Calculated properties

Compound, Space group, System, Theory, Remark, Result
Y4As3Se, Pm-3m, -, r2SCAN meta-GGA, -, E_f -1.92 eV/atom
BiRuTi2, P4/nmm, -, r2SCAN meta-GGA, -, shear modulus μ 23 GPa; E 58 GPa
L21 SnCuNi2, -, (110) face, r2SCAN meta-GGA, "on (110), nearest to Ni", r2SCAN E_act for surface dissociation of H2 (gas-phase initial state) 0.11 eV
8H-ZnS, P63mc, (11-21) surface, r2SCAN meta-GGA, -, surface energy σ 0.64 J/m²
SnPdCoMn, F-43m, -, r2SCAN meta-GGA, -, theoretical density 9.26 g/cm³; signed distance to the hull of all other phases (positive above) 46 meV per atom; E_coh 4.13 eV/atom; DOS at E_F 0.24 per eV per atom
Y8H, P3m1, no spin, r2SCAN meta-GGA, -, E_f -0.10 eV/atom
δ-MoC, -, -, r2SCAN meta-GGA, -, incompressibility 349 GPa
Nb3WIr2Pt6, Pmm2, -, r2SCAN meta-GGA, -, E_f -0.63 eV/atom